[PBEsol on r2SCAN+rVV10 geometries] antipolar Pbca ZrO2 (100) slab in vacuum (6 cation layers), Miller indices referred to a 10.1 × 5.3 × 5.1 Å cell, 4 H2O adsorbed per 27 Å² surface cell on each side (remark: the same calculation in r2SCAN+rVV10 missed its lab check): surface energy (mean of both faces, relative to the crystal and free H2O at 0 K) = -1.04 J/m², energy change from the bare film (per H2O taken up, negative if favorable) = -1.157 eV